Simulation summary

According to GFN1-xTB (tight binding), bcc niobium metal has an incompressibility of 99 GPa. Measurements on it find a bulk modulus of 168 GPa (adiabatic).
At the DFT (LDA) level, silicon carbide [P6̄m2] shows an incompressibility of 207 GPa. As measured, SiC (3C, F-43m) has a bulk modulus of 227 GPa (Raman).
At the DFT-PBE level, ZrCu₂Cd [Fm3̄m] shows an incompressibility of 114 GPa.
At the GFN1-xTB (tight binding) level, zinc-blende Si₀.₅Ge₀.₅ shows an incompressibility of 76 GPa.
According to AM05, titanium [Fm3̄m] has an incompressibility of 118 GPa. In experiments on Ti (hexagonal, P63/mmc), the bulk modulus is 105 GPa.
At the PET-OMat-S (machine-learned potential) level, RuNiCo [Imm2] shows an incompressibility of 204 GPa.
According to MACE-MPA-0 (machine-learned potential), Ti₃Ir₃Ge₂Si [P3] (remark: doubtful) has an incompressibility of 195 GPa.
At the RPBE level, wurtzite aluminum antimonide shows an incompressibility of 48 GPa. As measured, AlSb (zincblende, F-43m) has a bulk modulus of 59 GPa.
At the DFT-PBEsol level, Cs2SnI6 [Fm-3m] shows an incompressibility of 11 GPa.
At the DFT-PBE level, ordered HgTe₀.₇₅Se₀.₂₅ [P4̄3m] shows an incompressibility of 36 GPa.
According to PET-MAD-S 1.6 (machine-learned potential), Ta₅VN₆ [P6̄] has an incompressibility of 271 GPa.
According to DFT-PBEsol, zinc-blende gallium(III) phosphide [F4̄3m] has an incompressibility of 85 GPa. As measured, it has a bulk modulus of 88.8 GPa (single crystal, 300 K, from single-crystal elastic constants).
At the GFN1-xTB (tight binding) level, Al₄Ga₂PNAs₄ [C222] shows an incompressibility of 67 GPa.
According to Stillinger-Weber (force field), ordered Cd₀.₂₅Zn₀.₇₅Te [P4̄3m] has an incompressibility of 54 GPa.
According to PET-MAD-S 1.6 (machine-learned potential), TiTa₂NbC₄ [R3m] has an incompressibility of 242 GPa.
According to MACE-MPA-0 (machine-learned potential), Li₃Mg [Fm3̄m] has an incompressibility of 21 GPa.
At the MACE-MPA-0 (machine-learned potential) level, Co3Fe [Pm-3m] shows an incompressibility of 146 GPa.
According to PET-OMat-S (machine-learned potential), Zr₃W₃Al₂C₄ [P3m1] has an incompressibility of 183 GPa.
According to DFT-PBE, SnS [Fm-3m] (on the lattice of PbS) has an incompressibility of 38 GPa. In experiments on unstrained SnS (gamma), the bulk modulus is 86 GPa.
At the PET-OMAD-S (machine-learned potential) level, Ca₃BaS [Pm3̄m] shows an incompressibility of 29 GPa.
According to DFT (LDA), ordered AlSe₀.₅S₀.₅ [P6̄m2] has an incompressibility of 34 GPa.
According to PET-OMat-S (machine-learned potential), Ni₂CuSn [Pm3̄m] has an incompressibility of 142 GPa.
At the SevenNet-l3i5 (machine-learned potential) level, CaTi₂ZrO₆ [Fm3̄m] shows an incompressibility of 180 GPa.
According to DFT-PBEsol, CsAu₃S₂ [P3̄m1] has an incompressibility of 12 GPa.